Within derived from first-order quasi-harmonic phonons in HSE06 (with r²SCAN's k-mesh correction), tetragonal ordered In₀.₅Al₀.₅Sb (P4̄m2) is found to have an absolute difference between the HSE06 mean linear thermal expansion coefficient at 300 K and 17 × 10⁻⁶/K of 11.89 ppm/°C.
Within derived from first-order quasi-harmonic phonons in HSE06 (with r²SCAN's k-mesh correction), α-PbO2-type calcium chloride is found to have an absolute difference between the HSE06 mean linear thermal expansion coefficient at 300 K and 17 × 10⁻⁶/K of 2.83 ppm/°C.
Within derived from first-order quasi-harmonic phonons in HSE06 (with r²SCAN's k-mesh correction), orthorhombic ordered Mg₀.₅Zn₀.₅S (Pna2₁) is found to have an absolute difference between the HSE06 mean linear thermal expansion coefficient at 300 K and 17 × 10⁻⁶/K of 10.48 ppm/°C.
Within derived from first-order quasi-harmonic phonons in HSE06 (with r²SCAN's k-mesh correction), trigonal ordered Mg₀.₅Zn₀.₅O (P3m1) is found to have an absolute difference between the HSE06 mean linear thermal expansion coefficient at 300 K and 17 × 10⁻⁶/K of 12.23 ppm/°C.